Computed values

amorphous SiO2 with 4.1 OH per nm², reaction [C2F3O2]* + HfCl4 → Cl* + [C2F3O2]HfCl3 at a full inhibitor layer of CF3COOH (bound by CF3COOH + OH* → C2O2F3* + H2O; 3.4 per nm²), 1.45 nm² cell, gas at 10 Pa | transition-state theory on HSE06-D3(BJ)//r²SCAN+rVV10 (remark: not checked against measurements; an unconfirmed saddle; one patch of a glass that a learned potential made; the slab has a lower form; with estimated vibrations) | log10(k/s⁻¹) from the adsorbed state at 250 °C -0.3